DFT results

rhombohedral Np$_3$PbCs$_3$S$_8$ (space group #166)
functional: r²SCAN+rVV10
main component V$_{zz}$ of the EFG tensor at Cs: -12.4 ×10²¹ V/m²
η$_Q$(Cs): 0.79
magnitude of C$_Q$(Cs): 1.03 MHz
highest-frequency Cs NQR line: 0.205 MHz
main component V$_{zz}$ of the EFG tensor at Pb: 0.43 ×10²¹ V/m²
η$_Q$(Pb): 0.00

monoclinic In$_3$Pt$_2$Ba$_2$ (space group #12)
functional: r2SCAN
main component V$_{zz}$ of the EFG tensor at Ba: -16.6 ×10²¹ V/m²
η$_Q$(Ba): 0.50
magnitude of C$_Q$(Ba): 94.5 MHz
highest-frequency Ba NQR line: 49.2 MHz

rhombohedral Al$_2$AgLi$_2$ (space group #166)
functional: r2SCAN
main component V$_{zz}$ of the EFG tensor at Li: -0.05 ×10²¹ V/m²
η$_Q$(Li): 0.00
magnitude of C$_Q$(Li): 0.045 MHz
highest-frequency Li NQR line: 0.023 MHz
main component V$_{zz}$ of the EFG tensor at Ag: 1.90 ×10²¹ V/m²
η$_Q$(Ag): 0.00

triclinic C$_{15}$H$_{17}$FN$_2$O$_2$ (space group #2)
functional: r²SCAN+rVV10
main component V$_{zz}$ of the EFG tensor at F: 27.8 ×10²¹ V/m²
η$_Q$(F): 0.15

TmAl3 (space group Pm-3m)
functional: r2SCAN
main component V$_{zz}$ of the EFG tensor at Tm: 0.00 ×10²¹ V/m²
main component V$_{zz}$ of the EFG tensor at Al: 2.08 ×10²¹ V/m²
η$_Q$(Al): 0.00
magnitude of C$_Q$(Al): 7.37 MHz
highest-frequency Al NQR line: 2.21 MHz

hexagonal ordered Ta$_{0.5}$Nb$_{1.5}$Se$_3$ (space group #182)
functional: r2SCAN
main component V$_{zz}$ of the EFG tensor at Ta: -2.97 ×10²¹ V/m²
η$_Q$(Ta): 0.00
magnitude of C$_Q$(Ta): 227 MHz
highest-frequency Ta NQR line: 48.7 MHz
main component V$_{zz}$ of the EFG tensor at Se: 4.04 ×10²¹ V/m²
η$_Q$(Se): 0.15

Sr2CdAs2 (space group Cmc21)
functional: r²SCAN+rVV10
main component V$_{zz}$ of the EFG tensor at Cd: 4.98 ×10²¹ V/m²
η$_Q$(Cd): 0.91

TlSbTe2 (space group R-3m)
functional: r²SCAN+rVV10
main component V$_{zz}$ of the EFG tensor at Tl: -5.07 ×10²¹ V/m²
η$_Q$(Tl): 0.00
main component V$_{zz}$ of the EFG tensor at Sb: -0.89 ×10²¹ V/m²
η$_Q$(Sb): 0.00
magnitude of C$_Q$(Sb): 11.7 MHz
highest-frequency Sb NQR line: 3.52 MHz

monoclinic CrNaP$_2$Se$_6$ (space group #5)
functional: r²SCAN+rVV10
main component V$_{zz}$ of the EFG tensor at Na: -0.098 ×10²¹ V/m²
η$_Q$(Na): 0.84
magnitude of C$_Q$(Na): 0.247 MHz
highest-frequency Na NQR line: 0.137 MHz
main component V$_{zz}$ of the EFG tensor at Cr: -0.31 ×10²¹ V/m²
η$_Q$(Cr): 0.52

ScSiTe3 (space group P-31m)
functional: r²SCAN+rVV10
main component V$_{zz}$ of the EFG tensor at Sc: -0.97 ×10²¹ V/m²
η$_Q$(Sc): 0.00
magnitude of C$_Q$(Sc): 5.14 MHz
highest-frequency Sc NQR line: 1.10 MHz
main component V$_{zz}$ of the EFG tensor at Si: -2.98 ×10²¹ V/m²
η$_Q$(Si): 0.00

orthorhombic AlAuMgCa (space group #36)
functional: r2SCAN
main component V$_{zz}$ of the EFG tensor at Ca: 2.72 ×10²¹ V/m²
η$_Q$(Ca): 0.72
magnitude of C$_Q$(Ca): 2.68 MHz
highest-frequency Ca NQR line: 0.544 MHz
main component V$_{zz}$ of the EFG tensor at Mg: 1.01 ×10²¹ V/m²
η$_Q$(Mg): 0.36

orthorhombic Al$_2$Ca (space group #74)
functional: r2SCAN
main component V$_{zz}$ of the EFG tensor at Ca: 0.85 ×10²¹ V/m²
η$_Q$(Ca): 0.55
magnitude of C$_Q$(Ca): 0.842 MHz
highest-frequency Ca NQR line: 0.175 MHz
main component V$_{zz}$ of the EFG tensor at Al: 0.99 ×10²¹ V/m²
η$_Q$(Al): 0.32

orthorhombic CoSc$_3$Ge$_2$ (space group #62)
functional: r2SCAN
main component V$_{zz}$ of the EFG tensor at Co: 10.6 ×10²¹ V/m²
η$_Q$(Co): 0.02
magnitude of C$_Q$(Co): 108 MHz
highest-frequency Co NQR line: 23.1 MHz

trigonal Pd$_6$S (space group #163)
functional: r2SCAN
main component V$_{zz}$ of the EFG tensor at S: -0.44 ×10²¹ V/m²
η$_Q$(S): 0.00
magnitude of C$_Q$(S): 0.740 MHz
highest-frequency S NQR line: 0.370 MHz

orthorhombic GaTlCl$_4$ (space group #62)
functional: r²SCAN+rVV10
main component V$_{zz}$ of the EFG tensor at Tl: -7.44 ×10²¹ V/m²
η$_Q$(Tl): 0.23
main component V$_{zz}$ of the EFG tensor at Ga: -0.81 ×10²¹ V/m²
η$_Q$(Ga): 0.44
magnitude of C$_Q$(Ga): 3.37 MHz
highest-frequency Ga NQR line: 1.74 MHz

RuIr4Ga5 (space group P4/mmm)
functional: r2SCAN
main component V$_{zz}$ of the EFG tensor at Ru: 4.50 ×10²¹ V/m²
η$_Q$(Ru): 0.00
magnitude of C$_Q$(Ru): 50.0 MHz
highest-frequency Ru NQR line: 15.0 MHz